DFT results

* α-cristobalite SiO₂(101) slab bearing 4.9 single silanols (≡Si-OH) per square nanometer of surface, band of the Si-O stretch of OH bonded to Si (the higher in wavenumber of 2 such; one mode per cell) at the reacting site before the step Al-O-H* + Hf(NMe2)4 → Al-O-Hf(NMe2)3* + HNMe2 (earlier: AlMe3 monomer binds at O-H and loses Me as CH4, then H2O replaces the grafted group's Me with OH, releasing CH4 (twice)), 1.6 nm² supercell: PBEsol (remark: such values missed their lab check in r2SCAN+rVV10) harmonic wavenumber 956 cm-1